gaseous Si2Br6, name: hexabromodisilane
functional: binary-encounter-Bethe (BEB) theory on G0W0 levels//ωB97X-D3(BJ)
remark: not checked against measurements
⟨σ_ion v⟩ for Maxwellian electrons at kT_e = 2 eV: 8.8e-16 m³/s
⟨σ_ion v⟩ for Maxwellian electrons at kT_e = 3 eV: 7.7e-15 m³/s
⟨σ_ion v⟩ for Maxwellian electrons at kT_e = 5 eV: 5e-14 m³/s
⟨σ_ion v⟩ for Maxwellian electrons at kT_e = 10 eV: 2.5e-13 m³/s

gaseous C6H6, name: benzene
functional: binary-encounter-Bethe (BEB) theory on G0W0 levels//ωB97X-D3(BJ)
remark: not checked against measurements
⟨σ_ion v⟩ for Maxwellian electrons at kT_e = 2 eV: 4.6e-16 m³/s
⟨σ_ion v⟩ for Maxwellian electrons at kT_e = 3 eV: 3.4e-15 m³/s
⟨σ_ion v⟩ for Maxwellian electrons at kT_e = 5 eV: 2e-14 m³/s
⟨σ_ion v⟩ for Maxwellian electrons at kT_e = 10 eV: 1e-13 m³/s

gaseous CBr3I, name: tribromoiodomethane
functional: binary-encounter-Bethe (BEB) theory on G0W0 levels//ωB97X-D3(BJ)
remark: not checked against measurements
⟨σ_ion v⟩ for Maxwellian electrons at kT_e = 2 eV: 7.8e-16 m³/s
⟨σ_ion v⟩ for Maxwellian electrons at kT_e = 3 eV: 6.1e-15 m³/s
⟨σ_ion v⟩ for Maxwellian electrons at kT_e = 5 eV: 3.6e-14 m³/s
⟨σ_ion v⟩ for Maxwellian electrons at kT_e = 10 eV: 1.7e-13 m³/s

gaseous TiCpMe2, name: (cyclopentadienyl)dimethyltitanium
functional: binary-encounter-Bethe (BEB) theory on G0W0 levels//ωB97X-D3(BJ)
remark: not checked against measurements
⟨σ_ion v⟩ for Maxwellian electrons at kT_e = 2 eV: 1e-15 m³/s
⟨σ_ion v⟩ for Maxwellian electrons at kT_e = 3 eV: 6.7e-15 m³/s
⟨σ_ion v⟩ for Maxwellian electrons at kT_e = 5 eV: 3.8e-14 m³/s
⟨σ_ion v⟩ for Maxwellian electrons at kT_e = 10 eV: 1.8e-13 m³/s

gaseous WCl5(OEt), name: pentachloro(ethoxo)tungsten
functional: binary-encounter-Bethe (BEB) theory on Hartree-Fock orbitals with an ωB97M-V threshold
remark: not checked against measurements
⟨σ_ion v⟩ for Maxwellian electrons at kT_e = 2 eV: 3.6e-16 m³/s

gaseous Fe(OH)2, name: dihydroxoiron
functional: binary-encounter-Bethe (BEB) theory on G0W0 levels//ωB97X-D3(BJ)
remark: not checked against measurements
⟨σ_ion v⟩ for Maxwellian electrons at kT_e = 2 eV: 1.7e-16 m³/s
⟨σ_ion v⟩ for Maxwellian electrons at kT_e = 3 eV: 1.4e-15 m³/s
⟨σ_ion v⟩ for Maxwellian electrons at kT_e = 5 eV: 9.6e-15 m³/s
⟨σ_ion v⟩ for Maxwellian electrons at kT_e = 10 eV: 5e-14 m³/s

gaseous SnF(dmamp), name: (1-dimethylamino-2-methyl-2-propoxo)fluorotin
functional: binary-encounter-Bethe (BEB) theory on G0W0 levels//ωB97X-D3(BJ)
remark: not checked against measurements
⟨σ_ion v⟩ for Maxwellian electrons at kT_e = 2 eV: 6.2e-16 m³/s
⟨σ_ion v⟩ for Maxwellian electrons at kT_e = 3 eV: 4.9e-15 m³/s
⟨σ_ion v⟩ for Maxwellian electrons at kT_e = 5 eV: 3.2e-14 m³/s
⟨σ_ion v⟩ for Maxwellian electrons at kT_e = 10 eV: 1.7e-13 m³/s

gaseous InH2(OMe), name: dihydrido(methoxo)indium
functional: binary-encounter-Bethe (BEB) theory on Hartree-Fock orbitals with an ωB97M-V threshold
remark: not checked against measurements
⟨σ_ion v⟩ for Maxwellian electrons at kT_e = 2 eV: 2.2e-16 m³/s
⟨σ_ion v⟩ for Maxwellian electrons at kT_e = 3 eV: 1.8e-15 m³/s

gaseous C6H5I, name: iodobenzene
functional: binary-encounter-Bethe (BEB) theory on G0W0 levels//ωB97X-D3(BJ)
remark: not checked against measurements
⟨σ_ion v⟩ for Maxwellian electrons at kT_e = 2 eV: 8.3e-16 m³/s
⟨σ_ion v⟩ for Maxwellian electrons at kT_e = 3 eV: 5.8e-15 m³/s
⟨σ_ion v⟩ for Maxwellian electrons at kT_e = 5 eV: 3.3e-14 m³/s
⟨σ_ion v⟩ for Maxwellian electrons at kT_e = 10 eV: 1.5e-13 m³/s

gaseous Si(OH)2(OMe), name: dihydroxo(methoxo)silicon
functional: binary-encounter-Bethe (BEB) theory on G0W0 levels//ωB97X-D3(BJ)
remark: not checked against measurements
⟨σ_ion v⟩ for Maxwellian electrons at kT_e = 2 eV: 2.8e-16 m³/s
⟨σ_ion v⟩ for Maxwellian electrons at kT_e = 3 eV: 2.1e-15 m³/s
⟨σ_ion v⟩ for Maxwellian electrons at kT_e = 5 eV: 1.3e-14 m³/s
⟨σ_ion v⟩ for Maxwellian electrons at kT_e = 10 eV: 7.3e-14 m³/s

gaseous SiMe2(iBu), name: isobutyldimethylsilicon
functional: binary-encounter-Bethe (BEB) theory on G0W0 levels//ωB97X-D3(BJ)
remark: not checked against measurements
⟨σ_ion v⟩ for Maxwellian electrons at kT_e = 2 eV: 8e-16 m³/s
⟨σ_ion v⟩ for Maxwellian electrons at kT_e = 3 eV: 5.4e-15 m³/s
⟨σ_ion v⟩ for Maxwellian electrons at kT_e = 5 eV: 3.2e-14 m³/s
⟨σ_ion v⟩ for Maxwellian electrons at kT_e = 10 eV: 1.6e-13 m³/s

gaseous WF5(NEt2), name: (diethylamido)pentafluorotungsten
functional: binary-encounter-Bethe (BEB) theory on G0W0 levels//ωB97X-D3(BJ)
remark: not checked against measurements
⟨σ_ion v⟩ for Maxwellian electrons at kT_e = 2 eV: 1.7e-16 m³/s
⟨σ_ion v⟩ for Maxwellian electrons at kT_e = 3 eV: 2e-15 m³/s
⟨σ_ion v⟩ for Maxwellian electrons at kT_e = 5 eV: 1.8e-14 m³/s
⟨σ_ion v⟩ for Maxwellian electrons at kT_e = 10 eV: 1.2e-13 m³/s

gaseous GeH2(PH3), name: dihydrido(phosphine)germanium
functional: binary-encounter-Bethe (BEB) theory on G0W0 levels//ωB97X-D3(BJ)
remark: not checked against measurements
⟨σ_ion v⟩ for Maxwellian electrons at kT_e = 2 eV: 7.8e-16 m³/s
⟨σ_ion v⟩ for Maxwellian electrons at kT_e = 3 eV: 4.7e-15 m³/s
⟨σ_ion v⟩ for Maxwellian electrons at kT_e = 5 eV: 2.3e-14 m³/s
⟨σ_ion v⟩ for Maxwellian electrons at kT_e = 10 eV: 9.6e-14 m³/s

gaseous CH2I2, name: diiodomethane
functional: binary-encounter-Bethe (BEB) theory on G0W0 levels//ωB97X-D3(BJ)
remark: not checked against measurements
⟨σ_ion v⟩ for Maxwellian electrons at kT_e = 2 eV: 7.6e-16 m³/s
⟨σ_ion v⟩ for Maxwellian electrons at kT_e = 3 eV: 5.3e-15 m³/s
⟨σ_ion v⟩ for Maxwellian electrons at kT_e = 5 eV: 2.9e-14 m³/s
⟨σ_ion v⟩ for Maxwellian electrons at kT_e = 10 eV: 1.2e-13 m³/s

gaseous SiH2(thf), name: dihydrido(tetrahydrofuran)silicon
functional: binary-encounter-Bethe (BEB) theory on G0W0 levels//ωB97X-D3(BJ)
remark: not checked against measurements
⟨σ_ion v⟩ for Maxwellian electrons at kT_e = 2 eV: 1.2e-15 m³/s
⟨σ_ion v⟩ for Maxwellian electrons at kT_e = 3 eV: 6.5e-15 m³/s
⟨σ_ion v⟩ for Maxwellian electrons at kT_e = 5 eV: 3.2e-14 m³/s
⟨σ_ion v⟩ for Maxwellian electrons at kT_e = 10 eV: 1.4e-13 m³/s

gaseous WH2Cl3, name: trichlorodihydridotungsten
functional: binary-encounter-Bethe (BEB) theory on G0W0 levels//ωB97X-D3(BJ)
remark: not checked against measurements; a structure keeps a stray imaginary mode
⟨σ_ion v⟩ for Maxwellian electrons at kT_e = 2 eV: 4e-16 m³/s
⟨σ_ion v⟩ for Maxwellian electrons at kT_e = 3 eV: 3.4e-15 m³/s
⟨σ_ion v⟩ for Maxwellian electrons at kT_e = 5 eV: 2.3e-14 m³/s
⟨σ_ion v⟩ for Maxwellian electrons at kT_e = 10 eV: 1.2e-13 m³/s